{"formula": "InGaZnO4 (amorphous, low density, 5.24 g/cm³)", "case": "O atom (bonded to 2 Ga and 1 Zn; 2.67 Å from the defect) at an O vacancy holding one H (charge +1; as H on metal; the missing O was bonded to 2 Ga and 1 Zn; nearest metals Ga at 1.8 Å, Ga at 1.9 Å, Zn at 2.6 Å, Zn at 3.0 Å and Zn at 3.2 Å)", "xc": "LAK on r²SCAN geometries", "remark": "such values missed their lab check; a learned potential made the glass; the sign means little, as η is near 1", "electric quadrupole coupling constant C_Q of the O-17 nucleus [MHz]": 4.76}